{"formula": "KTlTe", "sg": "Pnma", "xc": "r2SCAN+rVV10", "energy above the convex hull [meV per atom]": 0.0, "cohesive energy per atom [eV per atom]": 2.71, "density ρ [g cm⁻³]": 5.70, "formation energy E_f calculated with spin–orbit coupling (SOC) [eV per atom]": -0.750}
{"formula": "CuAu₄Ga₂", "sg": "R3̄m, no. 166", "xc": "r²SCAN", "mean interband ε″ (800–2500 nm)": 44}
{"formula": "MnRhPdIn", "sg": "I4̄m2, no. 119", "xc": "r²SCAN", "DOS(EF) [per eV per atom]": 0.16}
{"formula": "Na₂LaAtO₆", "sg": "R3̄, no. 148", "xc": "HSE", "calculated electronic band gap [eV]": 2.77}
{"formula": "TiVTc2", "sg": "Fm-3m", "xc": "r²SCAN", "PDOS(EF) of titanium 3d orbitals per eV per atom of Ti": 0.29, "PDOS(EF) of vanadium 3d orbitals per eV per atom of V": 0.48, "PDOS(EF) of technetium 4d orbitals per eV per atom of Tc": 0.82}
{"formula": "In₈Ga₆Sn", "sg": "R3̄, no. 148", "xc": "r²SCAN", "Ga 4p PDOS per atom integrated over occupied states": 1.8, "barycentre of the filled part of the Ga 4p band referenced to the Fermi energy [eV]": -3.81, "Sn 5s PDOS per atom integrated over occupied states": 1.4, "barycentre of the filled part of the Sn 5s band referenced to the Fermi energy [eV]": -6.84, "Sn 5p PDOS per atom integrated over occupied states": 2.5, "barycentre of the filled part of the Sn 5p band referenced to the Fermi energy [eV]": -3.06}
{"formula": "MgSb₃", "sg": "Cmcm, no. 63", "case": "121Sb Mössbauer spectrum", "xc": "r2SCAN+rVV10", "mean isomer shift δ with respect to InSb [mm/s]": -1.81}
{"formula": "Tl4VBr7", "sg": "C2/m", "xc": "r2SCAN+U+rVV10 shifted to the HSE06 gap", "refractive index in the long-wavelength limit": 2.19, "high-frequency dielectric constant": 4.80, "n(589 nm)": 2.30, "long-wavelength birefringence": 0.115, "birefringence (λ = 589 nm)": 0.152, "direct absorption edge (α = 1 μm⁻¹) [eV]": 1.84}
{"formula": "Rb₃KNa₂Bi₂", "sg": "P3m1, no. 156", "xc": "r2SCAN+rVV10", "volume per atom [Å^3/atom]": 41.6}
{"formula": "La₃NiAg", "sg": "C2/m, no. 12", "xc": "r²SCAN", "Im ε_inter at ħω = 0.5 eV": 97, "Im ε_inter at ħω = 0.75 eV": 57, "Im ε_inter at ħω = 1 eV": 44, "Im ε_inter at ħω = 1.25 eV": 33, "Im ε_inter at ħω = 1.5 eV": 26, "Im ε_inter at ħω = 2 eV": 19}
{"formula": "PdPt2Cu", "sg": "R-3m", "xc": "r²SCAN", "Im ε_inter at ħω = 3 eV": 11, "Im ε_inter at ħω = 5 eV": 4.8}
{"formula": "Y₃ScRu₄", "sg": "P4/mmm, no. 123", "xc": "r²SCAN", "Y 4d PDOS per atom integrated over occupied states": 2.1, "barycentre of the filled part of the Y 4d band referenced to the Fermi energy [eV]": -1.83, "Sc 3d PDOS per atom integrated over occupied states": 1.7, "barycentre of the filled part of the Sc 3d band referenced to the Fermi energy [eV]": -1.67, "Ru 4d PDOS per atom integrated over occupied states": 7.5, "barycentre of the filled part of the Ru 4d band referenced to the Fermi energy [eV]": -1.45}
{"formula": "Hg2PdF4", "sg": "Immm", "xc": "r2SCAN+rVV10", "electron DOS mass mde [m0]": 4.0, "effective density of states at the conduction band edge at room temperature [per cm³]": 2e+20, "energy separation between the two lowest conduction bands [eV]": 0.96, "effective mass of holes [m0]": 0.94, "hole density-of-states effective mass [m0]": 1.5, "effective DOS Nv (T = 300 K) [per cm³]": 4.7e+19}
{"formula": "C₁₉H₁₄N₄OS", "sg": "P1̄, no. 2", "xc": "r2SCAN+rVV10 shifted to the HSE06 gap", "direct absorption edge (α = 1 μm⁻¹) [eV]": 2.93, "calculated energy difference ΔE (absorption onset minus band gap) [eV]": 0.04, "direct absorption edge (α = 10 μm⁻¹) [eV]": 3.02, "direct-transition absorption coefficient α(589 nm) [per μm]": 0.00, "η_max of an ideal 0.5 μm thick solar cell (direct transitions only) [%]": 5.5}
{"formula": "Ba₂HfOS₃", "sg": "Immm, no. 71", "xc": "r²SCAN", "Hf–O nearest-neighbor distance [angstrom]": 2.07, "Hf–S nearest-neighbor distance [angstrom]": 2.52, "Ba–S nearest-neighbor distance [angstrom]": 3.15}
{"formula": "C13H14N2O4S2", "sg": "P21", "xc": "r2SCAN+rVV10 shifted to the HSE06 gap", "refractive index along the b axis at 589 nm": 1.75, "n (λ = 589 nm, E at 21° to c)": 1.80, "n(589 nm) at 20° from the a axis": 1.86}
{"formula": "TaFe₄Au", "sg": "F4̄3m, no. 216", "xc": "r²SCAN", "magnitude of the Ta spin magnetic moment with spin-orbit coupling [Bohr magnetons]": 0.80, "magnitude of the Fe spin magnetic moment with spin-orbit coupling [Bohr magnetons]": 2.60, "total ms (with SOC) [μB per formula unit]": 8.91}
{"formula": "FrEuBi", "sg": "P4/nmm", "xc": "HSE", "calculated minimum direct band gap [eV]": 0.99}
{"formula": "Tl₃MgCl₅", "sg": "I4/mcm, no. 140", "xc": "r2SCAN+rVV10", "calculated lowest direct bandgap including spin-orbit interaction [eV]": 3.28}
{"formula": "Ca3Pt7B2", "sg": "R-3m", "xc": "r²SCAN", "G-modulus [GPa]": 68.8, "tensile modulus [GPa]": 180, "transverse contraction ratio": 0.31, "density ρ [g cm⁻³]": 12.7, "bulk modulus −V(∂P/∂V) [GPa]": 155, "universal anisotropy index A^U": 0.51}
{"formula": "Cs2InPu3O12", "sg": "C2/m", "xc": "r2SCAN+U", "Pu 6d PDOS per atom integrated over occupied states": 1.6, "centre of gravity of the occupied Pu 6d states with respect to the top of the valence band [eV]": -3.59, "Pu 5f PDOS per atom integrated over occupied states": 4.7, "centre of gravity of the occupied Pu 5f states with respect to the top of the valence band [eV]": -1.99, "O 2p PDOS per atom integrated over occupied states": 4.5, "centre of gravity of the occupied O 2p states with respect to the top of the valence band [eV]": -2.55}
{"formula": "Li₃CuB₃O₇", "sg": "P1̄, no. 2", "xc": "r²SCAN", "second-order elastic constant C11 [GPa]": 66.3, "second-order elastic constant C12 [GPa]": 42.3, "second-order elastic constant C13 [GPa]": 41.8, "second-order elastic constant C22 [GPa]": 191, "second-order elastic constant C23 [GPa]": 39.5, "second-order elastic constant C33 [GPa]": 203}
{"formula": "BaCoIrP2", "sg": "I-4m2", "xc": "r²SCAN", "second-order elastic constant C11 [GPa]": 210, "second-order elastic constant C12 [GPa]": 76.6, "second-order elastic constant C13 [GPa]": 58.7, "second-order elastic constant C33 [GPa]": 140, "second-order elastic constant C44 [GPa]": 47.3, "second-order elastic constant C66 [GPa]": 96.0}
{"formula": "La3MgC", "sg": "C2/m", "xc": "r²SCAN", "La–C nearest-neighbor distance [angstrom]": 2.47, "first-neighbor distance r(Mg–Mg) [angstrom]": 2.97}